Computed values

Crystal  System  Theory  Remark  Rhodium-carbon distance in the activated complex (bond being broken) [Å]  C–O distance in the transition state, forming bond [Å]  Magnitude of the imaginary frequency at the transition state in the rigid-slab approximation [cm-1]  net Bader charge of the adsorbate at the transition state [e]  Zero-point energy correction to the forward activation energy [eV]
Rh(CH2CHCH2)3* + O* → Rh(CH2CHCH2)2* + CH2CHCH2O* on Rh(111) (5.1 O/nm² precoverage)  1.57 nm² of surface per periodic cell  rev-vdW-DF2  the barrier may be too high, as the path starts above the reactants' lowest state; the barrier may be too low, as DFT didn't follow the whole path; DFT didn't follow the whole path  2.21  1.86  409  -0.12  0.01